DFT results

ωB97M(2)//PBE0-D3(BJ) predicts that the gas-phase reaction SiMe3(OMe) + HF → SiMe2F(OMe) + CH4 (remark: not checked against measurements; the barrier from the reactants' complex may be much higher) has a HTS − ΣH(separated reactants) at 298 K, one step of 132.4 kJ/mol.
B2GP-PLYP-D3(BJ)//ωB97X-D3(BJ) predicts that the gas-phase ion-pair formation e⁻ + BH2Ph → BH2⁺ + Ph⁻ + e⁻ (remark: not checked against measurements) has a thermochemical onset at 0 K of 12.27 eV.
rev-vdW-DF2 on r2SCAN+rVV10 geometries gives the reaction Al-O + NH3 → Al-NH2 + H-O of one molecule with one Al-O bond in amorphous Al2O3 (at one 1.91 Å bond picked as typical, with the attacked Al bonded to 5 O, and the leaving O to 4 Al at angles of 91°, 92° and 156° to the bond) (remark: barely checked against measurements; a learned potential made the glass; other bonds change too; probably about 0.2 eV too low, to judge by coupled cluster on molecules; the search is unsure in glasses with a metal; the attacked bond doesn't fully break) a transition-state energy relative to the gas-phase molecule and pristine glass of 2.64 eV.
PBE0-D3(BJ)//ωB97X-D3(BJ) gives the gas-phase dissociative electron attachment e⁻ + IrMe(CO)3 → IrMe(CO)2⁻ + CO (remark: not checked against measurements) a thermochemical onset at 0 K of 0.31 eV.
ωB97M-V//r2SCAN+rVV10 predicts that the reaction Y* + BBr3(g) → [1 B in Y's place]* + YBr3(g) at a top Y atom (originally bonded to 5 O) on clean Y2O3(111), bixbyite (D5_3) structure (cell area 1.94 nm²) (remark: not checked against measurements) has a ΔE of the conversion reaction of 0.41 eV.
ωB97M-V//ωB97X-D3(BJ) predicts that dissociative electron ionisation of isolated IrBr(CO)3 (products: IrBr(CO)2, CO⁺, 2 e⁻) (remark: not checked against measurements) has a thermochemical onset at 0 K of 15.73 eV.
transition-state theory on optB88-vdW//r2SCAN+rVV10 predicts that the reaction SiMe(NMe2)3 → C7H20N3Si* + H* (by C-H scission, on the surface's metal atoms; SiMe(NMe2)3 = tris(dimethylamino)(methyl)silane) on clean TiN(100) surface (surface cell area 1.16 nm², p = 10 Pa) (remark: r2SCAN+rVV10 missed its lab check on sticking probabilities; assumes that the H is carried off) has a log10 of the site-normalised net rate (s⁻¹) at 150 °C, parallel reactions not considered of -8.8, a log10 of the site-normalised net rate (s⁻¹) at 250 °C, parallel reactions not considered of -8.0, a log10 of the site-normalised net rate (s⁻¹) at 350 °C, parallel reactions not considered of -7.4 and a log10 of the site-normalised net rate (s⁻¹) at 450 °C, parallel reactions not considered of -7.0.
DD-PBE0 on HSE06 geometries gives the O–Hf complex (O_i–Hf_In) in InGaZnO4 (P2/m) (Ga and Zn ordered in rows, charge +2, spin 1/2, on the In site with 6 O at a mean 2.19 Å, about Cs symmetry, nucleus: O with 1 Zn at 2.00 Å and 3 In at 2.14 to 2.18 Å, 3.95 Å from the atom with the most spin, mean of 2 alike) an isotropic hyperfine interaction with the oxygen-17 nucleus of -3.11 MHz, a ¹⁷O anisotropic hfi parameter (A∥ − a)/2 of -3.21 MHz, a ¹⁷O quadrupole coupling constant of 0.94 MHz and a ∫(ρ↑ − ρ↓) dV over the atom's Voronoi cell of 0.017 electrons.
LAK on r2SCAN geometries predicts that a Ga atom (bonded to 4 O at 1.81 to 1.92 Å) (the lower in coupling of 2 such) in amorphous In-Ga-Zn oxide (In:Ga:Zn = 1:3:2) (defect-free, quenched sample 5) (remark: such values missed their lab check; a learned potential made the glass) has a NQCC C_Q for Ga-71 of 18.6 MHz.
r2SCAN+rVV10 predicts that the reaction MoOCl4 → MoOCl4* (with its Mo=O added across a bond of the surface's Si, which opens) on low-cristobalite SiO2(101) carrying 4.9 Si-H moieties per nm² (supercell area of 1.63 nm²) has a Mo–O separation at the saddle point for the bond that forms of 2.16 angstrom, an O–Si separation at the saddle point for the bond that forms of 1.77 angstrom, an O–Si separation at the saddle point for the bond that breaks of 1.98 angstrom and a lower bound for the imaginary normal-mode frequency of the first-order saddle point of 79 1/cm.
optB88-vdW//r2SCAN+rVV10 gives the reaction Hf(MeCp)2Me(OMe) → C14H19HfO* + H* (by C-H scission; Hf(MeCp)2Me(OMe) = methoxo(methyl)bis(methylcyclopentadienyl)hafnium) at a full inhibitor layer of aniline (bound by aniline → C6H6N* + ½ H2; 1.9 per nm²), less one molecule per cell, on bare Ru(0001) slab (supercell area of 1.57 nm²) (remark: not checked against measurements; an unconfirmed saddle; other bonds change too) a saddle-point energy relative to the isolated reactants of -1.06 eV, a transition-state energy relative to the adsorbed state of 0.32 eV and a TS energy on the inhibited surface relative to that on the uninhibited surface, each at its best site of 0.51 eV.
rev-vdW-DF2//r2SCAN+rVV10 predicts that the reaction Mo(CO)6 → Mo(CO)5* + CO* at a full inhibitor layer of iodoethane (bound by EtI → C2H4* + I* + ½ H2; 2.7 per nm²), less one molecule per cell, on bare W(110) (1.48 nm² cell) (remark: not checked against measurements; other bonds change too; the inhibitors move aside, over an unknown barrier; the reference layer relaxed to a lower form) has a reaction energy to the adsorbed products, relative to the separated reactants of -3.61 eV.
LDA predicts that perovskite-type BaSnO3 ((110) film at -2% biaxial strain, space group Imma, pseudocubic axes a ≤ b, single domain at 0 K and fixed strain) (remark: not checked against measurements; functionals give different space groups) has an average static dielectric constant of 17.8, a static k value in the film thickness direction of 18.5, an a-axis static dielectric constant of 18.3, a static dielectric constant along b of 18.3 and a static relative permittivity along the c axis of 16.6.
r2SCAN ΔSCF on r2SCAN+rVV10 geometries gives a surface Mo atom (bonded to 10 Mo, and to N of the adsorbate; 0.1 Å above the adsorbate-free surface's top heavy atom; one of 4 alike) beside the adsorbed product of the step N2H4 → NH2* + NH2* (N2H4 dissociates at its N-N bond) on Mo(110) (clean surface) (adsorbed at a surface density of 0.89 × 10¹⁴ per cm²) (remark: the product may have lower forms) a BE(Mo 3d5/2) relative to the Fermi edge with single-line experimental calibration of 227.75 eV, a Mo 3d5/2 chemical shift referenced to the substrate's own Mo 3d5/2 line of -0.15 eV, an initial-state contribution to the Mo 3d5/2 core-level shift relative to the substrate peak of -0.04 eV and a ΔBE_final(Mo 3d5/2) vs. substrate peak of -0.11 eV.
RPBE predicts that Rh Σ5 (001) twist GB (fcc) with Al (one solute per 0.72 nm² of boundary area) (remark: the same calculation in r2SCAN missed its lab check) has a min E_seg vs. substitutional solute in bulk Rh (E_seg < 0: segregation favored) of -0.14 eV.
r2SCAN-D4//ωB97X-D3(BJ) gives the gas-phase ion-pair formation e⁻ + TiOCl → TiCl⁺ + O⁻ + e⁻ (remark: not checked against measurements) a thermochemical onset at 0 K of 12.75 eV.
PBEsol ΔSCF on r2SCAN geometries predicts that a substitutional C impurity at the S site in tungstenite (WS2) (P63/mmc) (2H polytype, at the measured lattice, charge 0, atom: S with 3 W at 2.39 to 2.41 Å, 4.0 Å from the defect) (remark: such values missed their lab check, which had only other elements) has an EB(S 2p) − EB(S 2p, perfect crystal) of -0.09 eV.
PBEsol ΔSCF on r2SCAN+rVV10 geometries predicts that a C atom (bonded to 3 H and N; one of 8 alike) of intact adsorbed Sn(NMe2)4 on amorphous HfO2 with 6.7 OH per nm² (coverage 0.84 per nm²) (remark: not checked against measurements; one small patch, and a learned potential made the glass; at best metastable, as a reacted form is lower; a bond of the surface opens) has a C 1s BE shift vs. C bonded to 3 H and N in Sn(NMe2)4(g) of -0.55 eV.
optB88-vdW//rev-vdW-DF2 predicts that an adlayer of Me-amd on Co(0001) (1.33 nm² cell, Me-amd: N,N'-dimethylacetamidinate) (remark: not checked against measurements; a forced packing, past saturation) has a ΔEf per adsorbate at θ = 4.5 nm⁻² (ref. CH4(g), NH3(g), H2(g)) of 4.04 eV.
RPBE-D3//r2SCAN+rVV10 gives Mo(CO)6 adsorbed on an amorphous Si3N4 surface carrying 4.3 NH2 and 4.3 NH groups per nm² (associative (non-dissociative) adsorption at 0.86 nm⁻²) (remark: not checked against measurements; one small patch, and a learned potential made the glass; the surface is metastable, as it has a lower form; at best metastable, as a reacted form is lower in r2SCAN+rVV10) an adsorption energy E_ads (negative = exothermic) of -0.56 eV.
r2SCAN gives ZrO2 (Pca2₁) doped with Ce at 12.5% of the cation sublattice (zero pressure, single Zr28Ce4O64 SQS realization, uniform (no nucleation or domain walls) switching through the tetragonal phase) (remark: the same calculation in r2SCAN+rVV10 missed its lab check; real films switch at far lower fields) an Ec (intrinsic, max. path slope, forward) of 7.1 MV/cm and an intrinsic coercive field from max. dE/dP along the path, backward switching of 6.5 MV/cm.
r2SCAN on r2SCAN+rVV10 geometries predicts that a T-phase (P42/nmc) ZrO2 (001) film with 4 layers of metal ions and vacuum on both sides (hkl for a 3.6 × 3.6 × 5.2 Å cell, adsorbate-free, in-plane cell optimized, areas quoted as cleaved) (remark: not checked against measurements) has a bulk energy difference ΔE, parent phase minus monoclinic (P21/c) phase of 79.8 meV per cation.
PBE0-D3(BJ)/SMD//B3LYP-D4 predicts that the aqueous-phase F⁻ attack that cleaves the Si–N bond of the SiN_x model cluster Si(NH2)(OH)2-NH2 (3 added explicit waters, c(etchant) = 1 mol/L, along the associative path) (remark: this method missed its lab check) has a Gibbs free energy of the reactant complex relative to the separated reactants at 25 °C of 14.4 kJ/mol, a ΔG of TS1 for Si-F bond formation at 25 °C with respect to the separate reactants of 58.7 kJ/mol, a ΔG for forming the first intermediate, an adduct, from the separate reactants at 25 °C of 36.4 kJ/mol, a ΔG of TS2 vs. separated reactants (H transfer, 25 °C) of 42.0 kJ/mol, a Gibbs free energy change from the separated reactants to the second intermediate, an adduct, at 25 °C of 30.8 kJ/mol and an Int3 adduct free energy vs. free reactants (25 °C) of 24.8 kJ/mol.
r2SCAN predicts that an N vacancy with added F near the interface of pseudomorphic Al0.25Ga0.75N on GaN(0001) (1.6 Å into the GaN from interface 1, the Ga face, (0001), of GaN against Al0.25Ga0.75N) (remark: one site in one model; the same calculation in HSE06 missed its lab check) has a thermodynamic charge transition level ε(+2/0) referenced to the GaN valence band maximum of 2.09 eV.
r2SCAN-D4//ωB97X-D3(BJ) predicts that gaseous Pt(acac)⁻ (triplet, anion of: (acetylacetonato)platinum) (remark: the singlet is spin-contaminated, so the true gap may differ much) has a ΔE_elec(singlet − triplet) of 0.17 eV.
PBE0-D4//rev-vdW-DF2 gives the sublimation 1/2 Zr2(dmap)2(OiPr)6(s) → ZrC14H33NO4(g) (molecular crystal, space group P-1, 2 formula units per primitive cell, an ordered model of a disordered crystal) (remark: the same calculation in rev-vdW-DF2 missed its lab check on differences between like compounds) an electronic energy change on sublimation (no vibrational terms) of 136.3 kJ/mol and a sublimation enthalpy at 298 K, estimated as the static lattice energy magnitude minus 2RT of 131.4 kJ/mol.
DD-PBE0 on r2SCAN geometries gives an interstitial Pb in fluorinated silica glass (SiOF) containing 7% F (total cell charge 0, mean over cells of the lowest-energy site) (remark: not checked against measurements; the glass is a bond-switching model) a solution energy relative to an isolated Pb atom of 0.13 eV.
HSE06 on r2SCAN+rVV10 geometries predicts that Al-doped antipolar orthorhombic Pbca ZrO2 with 12.5% Al on the cation sites and 3.12% charge-compensating O vacancies on the O sites (fully relaxed Zr28Al4O62 supercell, one special quasi-random structure) (remark: not checked against measurements; the polar phase is strongly distorted) has an energy relative to the polar o-phase (Pca2_1) of 47.2 meV per formula unit.
LC-ωPBE-D3(BJ)/SMD//B3LYP-D4 gives the aqueous cleavage of the B-O bond of [B(OH)3-OSiH3]⁻ (a cluster model of borosilicate glass) by F⁻ (1 M etchant, +3 explicit H2O, dissociative route) (remark: this method missed its lab check; continuum solvation is poor at so high a charge) a Gibbs free energy of the reactant complex relative to the separated reactants at 25 °C of 35.6 kJ/mol, a Gibbs energy of the first transition state relative to the separated reactants (B-O breaks, 25 °C) of 69.5 kJ/mol, a Gibbs free energy of the intermediate (bond cleaved, nothing in its place) relative to the separated reactants at 25 °C of 39.3 kJ/mol, a Gibbs free energy of TS2 (B–F bond formation) relative to the separated reactants at 25 °C of 72.8 kJ/mol and a relative free energy of the product complex (PC) at 25 °C, with the sum of the isolated reactants set to zero of 43.6 kJ/mol.
HSE06 on r2SCAN geometries predicts that an O atom (bonded to 2 In, 1 Ga and 1 Zn; to 2 In and 1 Ga without the defect; 2.70 Å from the defect) at an O vacancy holding two H (charge 0; as two H on metals; the missing O was bonded to 1 In and 3 Zn; nearest metals Zn at 1.8 Å, In at 2.1 Å, Zn at 2.1 Å, Zn at 2.6 Å and Zn at 3.5 Å) in amorphous oxide with a metal composition of In:Ga:Zn = 1:1:2 (remark: such values missed their lab check; a learned potential made the glass) has an electric quadrupole coupling constant C_Q of the O-17 nucleus of 4.93 MHz.
LDA predicts that TiO2 in the rutile structure with Ti partially replaced by La and P (1 and 1, respectively, in 8 formula units) (stress-free P1 phase, most stable arrangement tested, ideal rutile frame with a ≤ b, single-domain state at fixed strain and 0 K) (remark: the same calculation in r2SCAN+rVV10 missed its lab check; the rutile cell is partly reconstructed; undoped rutile TiO2 comes out much too soft) has a lowest principal value of the static dielectric constant κ of 13.8, a second-largest principal static dielectric constant of 25.6 and a maximum principal static relative permittivity of 30.0.
DD-PBE0 on HSE06 geometries gives the C–Au complex (C_i–Au_Si) in diamond cubic Si (Fd-3m) (charge -2, spin 1/2, about Cs symmetry, nucleus: Si with 4 Si at 2.30 to 2.36 Å, 3.35 Å from the atom with the most spin, mean of 2 alike) (remark: another electronic state than HSE06's) a ∫(ρ↑ − ρ↓) dV over the atom's Voronoi cell of 0.037 electrons.